First-principles data

## intermetallic CdYAl (P6_3/mmc, #194)
HSEsol+SOC results
calculated bandgap: 0.00 eV